Simulation summary

Within DFT (PBEsol), Ga3Zn4CuY2 (#115) (biaxial ε_∥ = +1%, (100) plane) is found to have a mean atomic volume of 17.4 Å3/atom.
Within r2SCAN+D3(BJ), C7H8S (#4) (biaxial ε_∥ = +2.4%, (010) plane) is found to have a mean atomic volume of 10.4 Å3/atom.
Sr2TeSeV4O16 (#12) (under an applied pressure of 1.5 GPa) was studied in DFT (PBEsol), where its mean atomic volume equals 14.6 Å3/atom.
Within MACE-MPA-0 (machine-learned potential), CrMo4Si3 (#140) (biaxial ε_∥ = +0.5%, (100) plane) is found to have a mean atomic volume of 13.8 Å3/atom.
AlGaAs2 (#12) was studied in PBEsol+D3, where its mean atomic volume equals 23.4 Å3/atom.
Sb5Se2 (#139) was studied in r2SCAN+D3(BJ), where its mean atomic volume equals 28.5 Å3/atom.
Pt3Ti2ZrSi3 (#156) was studied in HSE06 hybrid DFT, where its mean atomic volume equals 17.4 Å3/atom.
Ge6H22N2O6P2 (#14) was studied in r2SCAN+D3(BJ), where its mean atomic volume equals 12.3 Å3/atom.
CrCsTe2 (#160) (under an applied pressure of 2 GPa) was studied in DFT-LDA, where its mean atomic volume equals 28.4 Å3/atom.
Within r2SCAN+D3(BJ), AgTi2 (#139) (under uniaxial strain of -0.75% in the [001] direction) is found to have a mean atomic volume of 16.7 Å3/atom.
GaAlP2 (C2/m) was studied in r2SCAN meta-GGA, where its mean atomic volume equals 20.7 Å3/atom.
MgSc2GeN4 (I-42m) (-1.5% uniaxial strain along [100]) was studied in MACE-MPA-0 (machine-learned potential), where its mean atomic volume equals 13.5 Å3/atom.
Within r2SCAN+rVV10, WSn3Te2S2Se4 (#6) is found to have a mean atomic volume of 26.2 Å3/atom.
CdNi6Ta (#123) was studied in r2SCAN meta-GGA, where its mean atomic volume equals 12.3 Å3/atom.
Within MACE-MPA-0 (machine-learned potential), Mg6GeO8 (#225) (biaxial ε_∥ = +0.8%, (001) plane) is found to have a mean atomic volume of 10.3 Å3/atom.
Within r2SCAN meta-GGA, CaTiNb2O8 (I-4m2) is found to have a mean atomic volume of 13.1 Å3/atom.
Within optB88-vdW, TaZrSTe3 (#156) (biaxial ε_∥ = +1.5%, (0001) plane) is found to have a mean atomic volume of 27.4 Å3/atom.
Within DFT (PBEsol), Mo5Ge3 (#140) (under uniaxial strain of +0.75% in the [001] direction) is found to have a mean atomic volume of 14.8 Å3/atom.
Within r2SCAN+rVV10, TaHfSe3Te (#156) is found to have a mean atomic volume of 24.9 Å3/atom.
Within r2SCAN meta-GGA, SnHgAu2SSe3 (#8) is found to have a mean atomic volume of 27.1 Å3/atom.
Within HSE06 hybrid DFT, Ga3Au4La (#123) is found to have a mean atomic volume of 20.2 Å3/atom.
SnHgSTe (#11) was studied in DFT (PBEsol), where its mean atomic volume equals 26.0 Å3/atom.
Y3ScGeBiSe2 (#6) was studied in r2SCAN meta-GGA, where its mean atomic volume equals 25.5 Å3/atom.
Within MACE-MPA-0 (machine-learned potential), Ba2RuPbS6 (P4/mmm) (at 3 GPa) is found to have a mean atomic volume of 24.6 Å3/atom.